Simulation summary

- AlCu6Ag5 (Cm), neutral point defect V_Cu (site 5 of 6), pure-element reservoirs, 36-atom supercell: r2SCAN+D3(BJ)-ATM formation energy E_f 0.83 eV
- Al5AsSb4 (Imm2), (100) surface, 6.4 Å film: HSE12s+SOC calculated minimum direct energy gap 0.650 eV
- LiCsSe (P21/m): HSE06 lattice constant a 5.374 Å, b-axis length 5.401 Å, c-axis lattice parameter 8.552 Å, density ρ 3.084 g/cm³, mean NN distance 2.756 Å, mean nearest-neighbour (NN) distance of selenium for a coordination number of 2 2.336 Å
- OsY4Br4 (C2/c): vdW-DF2 calculated largest E_g near the Fermi energy 0.667 eV, calculated HOMO-LUMO gap 0.667 eV
- BaZnAlSi2 (I-4m2), (100) surface, 8.9 Å film: HSE06 density of states N(E) averaged over approximately E_F ± 0.2 eV 0.179 states/eV per atom
- Mn3Ta2Ge (P63/mmc), neutral point defect V_Ge, calculated in a cell of 36 atoms: HSE12s density of states N(E) averaged over approximately E_F ± 0.4 eV 0.599 states/eV per atom, spin polarization near E_F 10.02 %, total spin magnetic moment of the cell 58.11 μB, highest spin magnetic moment among all atomic sites 3.902 μB
- CuZrGe (P4/nmm): HSE06 density of states N(E) averaged over approximately E_F ± 0.4 eV 0.314 states/eV per atom
- hexagonal SnTi3, point defect Nb_Sn, 1 out of 6: LDA density of states N(E) averaged over approximately E_F ± 0.4 eV 1.292 states/eV per atom
- BaRhAl6 (P4/mmm): r²SCAN density of states N(E) averaged over approximately E_F ± 0.4 eV 0.362 states/eV per atom
- Ag5MgCa (I-4m2): r²SCAN lattice constant a 7.164 Å, c-axis lattice parameter 5.396 Å
- Ba3Zn2Sn2 (C2/m), neutral Zn vacancy, 28-atom cell: PBEsol density of states N(E) averaged over approximately E_F ± 0.4 eV 0.677 states/eV per atom
- AlVTi5C3 (R3m), neutral point defect Ti_V, calculated in a cell of 40 atoms: PBEsol density of states N(E) averaged over approximately E_F ± 0.4 eV 0.551 states/eV per atom
- AlInScY (F-43m), neutral point defect V_Sc, calculated in a cell of 32 atoms: r2SCAN+D3(BJ)-ATM+SOC density of states N(E) averaged over approximately E_F ± 0.4 eV 0.509 states/eV per atom
- GaScY (Pnma), (100) face, 7.6-Å-thick slab: r²SCAN E_vac − E_VBM 3.87 eV
- Pt6Ba2BSb (R-3m), neutral point defect V_Ba, calculated in a cell of 30 atoms: HSE06 density of states N(E) averaged over approximately E_F ± 0.4 eV 0.365 states/eV per atom
- Ga2Rh3Ca (P6/mmm), neutral point defect H_i, calculated in a cell of 36 atoms: HISS density of states N(E) averaged over approximately E_F ± 0.4 eV 0.349 states/eV per atom
- AuZr2Ge2 (P4/mbm), point defect Hf_Zr, 1 out of 12: r²SCAN lattice constant a 6.865 Å, c-axis lattice parameter 3.898 Å, doped-site bond distance d_avg, averaged over the 6 nearest neighbours 2.818 Å, per-atom volume change ΔV/V_0 -0.213 %
- Ni3MnSc2 (P63/mmc): MACE-MPA-0 (machine-learned potential) E_f -0.43 eV atom⁻¹
- Sc2O2ClBr, two-dimensional (2D) nanosheet: r2SCAN+D3(BJ) (remark: doubtful) electron affinity (EA) 3.99 eV
- Al3In2P3Sb2 (R3m), (11-20) face, 8.3-Å-thick slab: HSE06 E_vac − E_VBM 5.35 eV
- Hg5S2Se2Te (I-4m2), (100) face, 8.7-Å-thick slab: PBEsol electron affinity (EA) 4.71 eV
- tetragonal SrTiO3 (I4/mcm), W substituting for Ti, 1 in 8: vdW-DF3-opt2 calculated HOMO-LUMO gap 0.000 eV
- AlCuCo (P21/m): r²SCAN atomic volume 12.2 A^3/atom
- Au4PdSc, thin film exposing the (010) face, slab thickness of about 9 Å, indexed in the ordered cell, Au atoms nearest the surface replaced with Cu: HSE06 WF 4.44 eV
- TiWB2 (Amm2), (110) surface, 4.4 Å film: r²SCAN (remark: doubtful: it includes the strain energy of another functional's geometry) surface energy per unit area 3.30 J/m²
- Ca2Pd3AgAs4 (P-4m2): r2SCAN+SOC density of states N(E) averaged over approximately E_F ± 0.4 eV 0.340 states/eV per atom
- BaGeP2 (I-42d): LDA (remark: doubtful: it includes the strain energy of another functional's geometry) E_f -0.59 eV atom⁻¹
- Pd2AuTe6 (P-31m), neutral Pd-on-Te antisite, 27-atom cell, from the pure elements: r²SCAN (remark: doubtful: the cells may differ in a second way, such as a distortion that only some of them made, so their differences needn't come from the stated change) formation energy E_f -0.10 eV
- PbGeSi16C2 (Cm): PBEsol (remark: doubtful: the cells may differ in a second way, such as a distortion that only some of them made, so their differences needn't come from the stated change) atomic volume 19.1 A^3/atom
- CrZrB (P4/nmm): PBEsol (remark: without LO-TO splitting) highest-frequency Γ mode without LO–TO splitting 546 cm-1
- VTi2ZrN4 (F222): r²SCAN lattice constant a 6.117 Å, b-axis length 6.159 Å, c-axis lattice parameter 8.645 Å
- SnIn2Br2I2 (C2/m), (010) face, 10.8-Å-thick slab: HSE06 mean NN distance 3.012 Å, film thickness t from the outermost nuclear positions 9.223 Å, smallest interatomic separation 2.730 Å